DFT results

formula; system; method; remark; ¹⁷O quadrupole coupling constant (C_Q) [MHz]
a-In-Zn-O (cation ratio In:Zn = 1:5); "O atom (bonded to 1 In and 3 Zn; 3.33 Å from the defect) at an O vacancy (charge 0; the missing O was bonded to 4 Zn; nearest metals Zn at 1.4 Å, Zn at 1.7 Å, Zn at 2.1 Å, Zn at 2.5 Å and Zn at 3.6 Å)"; HSE06 on r2SCAN geometries; "such values missed their lab check; a learned potential made the glass"; 1.94